Computed values

## molybdenum disilicide (I4/mmm), iron on the molybdenum site (FeMo)
r2SCAN results
Bader charge on Fe: 0.08 e
local magnetic moment on Fe: 1.83 μB
shortest iron-silicon distance: 2.56 Å
shortest iron-molybdenum distance: 3.21 Å

## the aqueous cleavage of the Si-H bond of SiH-H on an edge of a ten-atom cage cut from silicon and capped with H, as on a (100) face (a cluster model of silicon) by water (helped by NH3), 3 further explicit waters, etchant at 1 mol/L, associative path
ωB97M-V/SMD//B3LYP-D4 results
remark: this method missed its lab check; the change with temperature is unreliable
Gibbs energy of activation at 80 °C taken as the largest increase from the reactants or any preceding minimum: 106.4 kJ mol⁻¹
log10 of the Eyring rate constant per bond (s⁻¹) at 80 °C and 1 M etchant: -2.9

## ZnO:B (P6₃mc) with [B] = 5.9×10²⁰ cm⁻³ (1.39% of Zn sites), periodic array of neutral dopants, at the undoped r2SCAN lattice, no spin-orbit coupling
TASK on r2SCAN geometries results
remark: the same calculation in HSE06 missed its lab check
calculated ΔE_g on doping (host-like band edges): -0.038 eV

## wurtzite GaN with Mg on 8.33% of the cation sites and Ge on 8.33% of the cation sites, stress-free, one quasi-random Ga40Mg4Ge4N48 cell
r2SCAN+rVV10 results
mean bond distance of Mg to its bonded neighbours: 2.035 Å

## O_i near the a-Al2O3/bixbyite In2O3(001) interface, 5.0 Å into the amorphous Al2O3 from interface 1, bonded to 2 Al + 1 O at charge 0, bonded to 3 Al at charge -2
HISS results
remark: one site in one model; shallow levels aren't counted; its depth differs with its charge
stable defect charge at E_F = 0, with E_F measured from the VBM of bixbyite In2O3: 0.00 e
energetically favoured charge state with the Fermi level at the CB edge of bixbyite-phase In2O3: -2 e

## bare wurtzite ZnO(10-10), N atom (in C4H13N2Si; bonded to 2 C and Si) of the adsorbed product of the step SiH(NMe2)3 → SiH(NMe2)2* + NMe2*, coverage 0.75 per nm²
r2SCAN ΔSCF on r2SCAN+rVV10 geometries results
remark: its lab check passed, but had no case like this; the product may have lower forms
E_B(N 1s) (adsorbate-free surface E_vac = 0, calibrated to one experimental line): 404.54 eV

## gallium(III) nitride, calcium on the gallium site next to interstitial beryllium (Ca_Ga–Be_i), charge +1, atom: N with 1 Be at 1.59 Å, 3 Ga at 1.98 Å and 1 Ca at 2.29 Å, 1.6 Å from the defect
HSE06 ΔSCF on r2SCAN geometries results
remark: such values missed their lab check
N 1s core-level shift relative to the perfect crystal: 0.50 eV

## amorphous In-Ga oxide (In:Ga = 2:1), O atom (bonded to 2 In and 1 Ga at 1.91 to 2.05 Å), defect-free, quenched sample 5
LAK on r2SCAN geometries results
remark: such values missed their lab check; a learned potential made the glass
¹⁷O NMR quadrupolar coupling parameter C_Q: 3.88 MHz

## monoclinic hafnia (P2_1/c), interstitial nickel (Ni_i), in its lowest form at each charge
HSE06 results
remark: the supercell may bias an open shell's anisotropy; not checked against measurements
ΔE_f (q = +1, E_F = E_VBM) at a hydrostatic volume change ΔV/V_0 = -1.5%: 115 meV
ΔE_f (q = +1, E_F = E_VBM) at a hydrostatic volume change ΔV/V_0 = +1.5%: -122 meV
strain-induced shift in formation energy under -2% in-plane biaxial strain on (001), q = +1, E_F = E_VBM: 256 meV
strain-induced shift in formation energy under +2% in-plane biaxial strain on (001), q = +1, E_F = E_VBM: -246 meV
formation energy relative to the unstrained crystal at -1% strain under [100] uniaxial stress, charge +1, Fermi energy at the valence band edge: 56 meV
formation energy relative to the unstrained crystal at +1% strain under [100] uniaxial stress, charge +1, Fermi energy at the valence band edge: -57 meV

## α-AlF3(01-12) at its sixfold site, reaction Al* + 3 F* + 2 NMe3(g) → Al vacancy + AlF3(NMe3)2(g) at a top Al atom (originally bonded to 6 F), 1.92 nm² cell
HSE06-D3(BJ)//r2SCAN+rVV10 results
remark: not checked against measurements
total reaction energy per atom removed: 2.37 eV

## gas-phase reaction Hf(OMe)4 + NH3 → Hf(NH2)(OMe)3 + MeOH
PBE0-D3(BJ) results
remark: not checked against measurements
entropy change of the reaction at 298 K and 1 bar: 37 J/(mol K)

## SiMe3(OH) adsorbed on bare monoclinic ZrO2(-111), coverage 0.75 per nm², reacted: split into SiC3H9O (on Zr) and H (on O), 1 O-H bond opened
RPBE-D3//r2SCAN+rVV10 results
remark: not checked against measurements; other products may be lower
energy change on reactive adsorption of the gas-phase molecule (negative if exothermic): -1.77 eV

## SiH2Cl2* → SiH2Cl* + Cl* on Co-precovered, Si-terminated CoSi2(111) (5.4 Co/nm²), 1.12 nm² cell
RPBE//rev-vdW-DF2 results
remark: an adsorbed state may be short-lived; it may split as it lands; the barrier may be far too high, as the path may not begin at the reactant's lowest pose; the program warned about an electronic state
barrier height from the adsorbed reactant to the transition state: 1.77 eV

## GaF3(01-12) with one added GaF3 unit, reaction GaI* + F* + SiI4(g) → GaI2* + SiFI3(g) at the added Ga atom (originally bonded to 6 F), 2.01 nm² cell
rev-vdW-DF2//r2SCAN+rVV10 results
remark: not checked against measurements
ΔE_rxn for the ligand-uptake step: -0.96 eV

## SiO2 film on the Si(001) substrate in model 3, Si atom (bonded to 2 O at 1.62 to 1.65 Å and 2 Si at 2.31 to 2.32 Å; bonded to the added O; 2.5 Å into the Si from the interface) at a regular Si-Si bond with added O (charge 0; 1.5 Å into the Si from the interface) in a stack
r2SCAN ΔSCF on HSE06 geometries results
remark: atoms' shifts narrowly missed their lab check; one small model of the interface; the frozen core made Si's shifts 12% too large in test molecules
silicon 2p core-electron binding energy relative to its average inside the Si with the defect absent: 1.51 eV

## the third transition state in the aqueous cleavage of the Zr-O bond of Zr(OH)3-OZr(OH)3 (a cluster model of ZrO2) by H3PO4, 4 further explicit waters, etchant at 1 mol/L, a path on which the metal first binds the new group; at this point: Zr-O breaks
ωB97M-V/SMD//B3LYP-D4 results
Zr–O(leaving group) Wiberg bond index: 0.06
IAO charge on the central Zr atom: 1.80 e
leaving O atom charge (IAO): -0.71 e